Task: estimate the LDA result for In5Sb3Se3 (space group Pmm2).
Answer: volume 32.4 Å³ per atom

Task: estimate the PET-OMat-S (machine-learned potential) result for GaBP2 (space group P-4m2, tetragonal).
Answer: volume 15.9 Å³ per atom

Task: estimate the r²SCAN result for KTlS5 (space group Cm).
Answer: volume 28.0 Å³ per atom

Q: What does r2SCAN+rVV10 give for Ti5Ru3 (space group P4/mmm, tetragonal)?
A: The volume is 14.8 Å³ per atom.

Task: estimate the HISS+SOC result for SrSn4Se5 (space group Immm, orthorhombic).
Answer: volume 28.0 Å³ per atom

Task: estimate the HSE result for Ga2Al3P3As2 (space group R3m).
Answer: volume 21.4 Å³ per atom

Task: estimate the SevenNet-0 (machine-learned potential) result for Ag3PdCu2Sn2 (space group Amm2, orthorhombic).
Answer: volume 17.2 Å³ per atom

Q: What does rSCAN give for HfPdPb (space group F-43m, cubic)?
A: The volume is 21.9 Å³ per atom.

Task: estimate the GGA-PBEsol result for Zr2V3Al (space group R-3m).
Answer: volume 16.4 Å³ per atom

Task: estimate the LDA result for ScZnGaGe (space group Pmmm).
Answer: volume 15.8 Å³ per atom

Q: What does r2SCAN+SOC give for TaNb2Mo5 (space group I4/mmm, tetragonal) (-1% biaxial strain in the (001) plane)?
A: The volume is 16.2 Å³ per atom.

Task: estimate the HSE12s result for Nb3Cu2 (space group I4/mmm).
Answer: volume 15.7 Å³ per atom